[r²SCAN+rVV10 with HSE06 band edges] Fm3̄m Na₂O(111)/R3̄m GeSb₂Te₄(0001) heterojunction: VBO (film − the substrate) = -0.416 eV, CBO (film − the substrate) = 2.95 eV
[r²SCAN+rVV10 with HSE06 band edges] I4/mmm OsAl₂(110)/R3̄c Al₂O₃(011̄2) heterojunction, coincidence cell 2: VBO (film − the substrate) = 3.96 eV, CBO (film − the substrate) = -3.20 eV
[r²SCAN+rVV10 with HSE06 band edges] Fm-3m RbH(100) on F-43m ZnTe(100): VBO (film − the substrate) = -1.57 eV, CBO (film − the substrate) = 0.299 eV
[r²SCAN+rVV10 with HSE06 band edges] P3̄m1 Nd₂O₂S(011̄1)/Fd3̄m Si(100) heterojunction, coincidence cell 3 (remark: 4f levels left out): VBO (film − the substrate) = -2.26 eV, CBO (film − the substrate) = 0.518 eV
[r²SCAN+rVV10 with HSE06 band edges] Pbcn AlTaO₄(001)/P6₃mc MgTe(101̄0) heterojunction: VBO (film − the substrate) = -3.69 eV, CBO (film − the substrate) = -1.82 eV
[r²SCAN+rVV10 with HSE06 band edges] Fm-3m Rb2O(110) on I-42d CuInSe2(110): VBO (film − the substrate) = -0.119 eV, CBO (film − the substrate) = 1.89 eV
[r²SCAN+rVV10 with HSE06 band edges] I-42m Cu2HgSiTe4(110) on Fm-3m Cs2SnCl6(110): VBO (film − the substrate) = 3.46 eV, CBO (film − the substrate) = 0.232 eV
[r²SCAN+rVV10 with HSE06 band edges] F4̄3m GaAs(110)/I4̄3d Bi₄Si₃O₁₂(110) heterojunction: VBO (film − the substrate) = 2.45 eV, CBO (film − the substrate) = -1.08 eV